First-principles data

Q: What does r²SCAN give for NaBa₃BiO₆ [R3̄c]?
A: The mass per unit volume is 6.46 g/cm^3, the E_hull (compound itself excluded from the hull) is -104 meV atom⁻¹ and the cohesive energy per atom is 4.70 eV atom⁻¹.

Task: estimate the r²SCAN+rVV10 result for Mg5Rh6Sb [Immm].
Answer: mass per unit volume 8.04 g/cm^3, E_hull (compound itself excluded from the hull) -14 meV atom⁻¹, cohesive energy per atom 4.48 eV atom⁻¹ and N(EF) 0.30 per eV per atom

Task: estimate the r²SCAN result for Y₃NiAl₃Ge₂ [P6̄2m].
Answer: mass per unit volume 5.28 g/cm^3, E_hull (compound itself excluded from the hull) -15 meV atom⁻¹, cohesive energy per atom 4.76 eV atom⁻¹ and N(EF) 0.46 per eV per atom

Q: What does r²SCAN give for CaAu₄Cd₂ [I4/mmm]?
A: The mass per unit volume is 12.30 g/cm^3, the E_hull (compound itself excluded from the hull) is -21 meV atom⁻¹, the cohesive energy per atom is 3.04 eV atom⁻¹ and the N(EF) is 0.27 per eV per atom.

Q: What does r²SCAN give for W₅Mo₃ [P4/mmm]?
A: The mass per unit volume is 15.85 g/cm^3, the E_hull (compound itself excluded from the hull) is 4 meV atom⁻¹, the cohesive energy per atom is 7.09 eV atom⁻¹ and the N(EF) is 0.45 per eV per atom.

Task: estimate the r²SCAN result for Sc₅Ru₃ [P6₃/mcm].
Answer: mass per unit volume 5.82 g/cm^3, E_hull (compound itself excluded from the hull) 93 meV atom⁻¹, cohesive energy per atom 5.33 eV atom⁻¹ and N(EF) 0.67 per eV per atom

Q: What does r²SCAN+rVV10 give for MgZn₃S₄ [P4̄3m]?
A: The mass per unit volume is 3.60 g/cm^3, the E_hull (compound itself excluded from the hull) is 26 meV atom⁻¹ and the cohesive energy per atom is 3.51 eV atom⁻¹.

Q: What does r²SCAN+U give for WO₃ (tungstia) [P2₁/c]?
A: The mass per unit volume is 7.27 g/cm^3 and the E_hull (compound itself excluded from the hull) is -57 meV atom⁻¹.
Experiment gives WO3 (α) a density of 7.29 g/cm³ (theoretical (X-ray) density).

Task: estimate the r²SCAN result for Mg₃TiO₂(BO₃)₂ [Pmc2₁].
Answer: mass per unit volume 3.33 g/cm^3, E_hull (compound itself excluded from the hull) 10 meV atom⁻¹ and cohesive energy per atom 6.19 eV atom⁻¹
In experiments on Mg3TiO2(BO3)2 (warwickite, Pnma), the density is 3.35 g/cm³.

Q: What does r²SCAN give for Y4CO3 [Pm-3m]?
A: The mass per unit volume is 5.96 g/cm^3, the E_hull (compound itself excluded from the hull) is 70 meV atom⁻¹, the cohesive energy per atom is 6.61 eV atom⁻¹ and the N(EF) is 0.29 per eV per atom.

Q: What does r²SCAN give for ecandrewsite (zinc metatitanate)?
A: The mass per unit volume is 5.19 g/cm^3, the E_hull (compound itself excluded from the hull) is 8 meV atom⁻¹ and the cohesive energy per atom is 5.57 eV atom⁻¹.
When it is measured, the density is 5.16 g/cm³.

Q: What does r²SCAN+rVV10 give for NaCl-type lanthanum monosulphide?
A: The mass per unit volume is 5.63 g/cm^3, the E_hull (compound itself excluded from the hull) is -146 meV atom⁻¹, the cohesive energy per atom is 6.12 eV atom⁻¹ and the N(EF) is 0.57 per eV per atom.
When LaS (Fm-3m) is measured, the density is 5.75 g/cm³ (cubic) and the cohesive energy is 281 kcal/mol (298 K).

Q: What does r²SCAN give for TcFe₅Al₄ [P4/mmm]?
A: The mass per unit volume is 6.33 g/cm^3, the E_hull (compound itself excluded from the hull) is 127 meV atom⁻¹, the cohesive energy per atom is 4.57 eV atom⁻¹ and the N(EF) is 0.58 per eV per atom.

Task: estimate the r²SCAN result for Sc5Ni4Ge6 [Immm].
Answer: mass per unit volume 6.14 g/cm^3, E_hull (compound itself excluded from the hull) 8 meV atom⁻¹, cohesive energy per atom 4.93 eV atom⁻¹ and N(EF) 0.29 per eV per atom

Q: What does r²SCAN give for Zr₃RuO [Cmcm]?
A: The mass per unit volume is 7.73 g/cm^3, the E_hull (compound itself excluded from the hull) is 50 meV atom⁻¹, the cohesive energy per atom is 6.67 eV atom⁻¹ and the N(EF) is 0.49 per eV per atom.

Q: What does r²SCAN give for La₅Te₄I [R3̄m]?
A: The mass per unit volume is 6.46 g/cm^3, the E_hull (compound itself excluded from the hull) is 30 meV atom⁻¹, the cohesive energy per atom is 4.69 eV atom⁻¹ and the N(EF) is 0.67 per eV per atom.